W (tungsten) (Im-3m, no. 229), hop of a host W atom into an adjacent W vacancy, d = 2.74 Å, Δ(x, y, z) = (0.5, 0.5, 0.5) in fractional coordinates / RPBE + a wind-force scattering model (remark: the same calculation in r2SCAN missed its lab check; the calculated sign isn't robust; its sign is often wrong in transition metals) / electron-wind coefficient K = Z*_wind ρ for current along the jump (negative for a push along the electron flow): 47 micro-ohm cm
Ru (ruthenium) (P63/mmc, no. 194), exchange of a solute Rh atom with a neighboring Ru vacancy, d = 2.7 Å, Δ(x, y, z) = (1, 1, 0) in fractional coordinates / PBEsol + a wind-force scattering model (remark: the same calculation in r2SCAN missed its lab check; the calculated sign isn't robust; its sign is often wrong in transition metals) / electron-wind coefficient K = Z*_wind ρ for current along the jump (negative for a push along the electron flow): 11 micro-ohm cm